Computed values

Task: estimate the HSE06 result for Bi2Hg3O6 (space group R-3c).
Answer: computed least direct gap 3.58 eV

Q: What does r2SCAN give for CdZn2Sb3 (space group P21/c)?
A: The computed least direct gap is 0.21 eV.

Q: What does HSE06 give for bismuth(III) oxide (Bi2O3) (space group Iba2)?
A: The computed least direct gap is 3.30 eV and the density is 8.14 g/cm³.
In the lab, Bi2O3 (α (bismite), P21/c) shows a density of 9.371 g/cm³ (298 K, X-ray density). In the lab, Bi2O3 (β, tetragonal, P-421c) shows a band gap of 2.58 eV.

Q: What does r2SCAN, quasi-harmonic to first order give for AuGe2 (space group Pbca)?
A: The mean linear thermal expansion at 300 K by r2SCAN is 12.6 10⁻⁶/K, the mean linear thermal expansion from 300 to 1000 K by r2SCAN is 13.2 10⁻⁶/K, the mean Grüneisen parameter at 300 K by r2SCAN is 1.67, the thermal pressure coefficient at 300 K by r2SCAN is 3.41 MPa/K, the thermal expansion along a at 300 K by r2SCAN is 14.7 10⁻⁶/K and the thermal expansion along b at 300 K by r2SCAN is 14.2 10⁻⁶/K.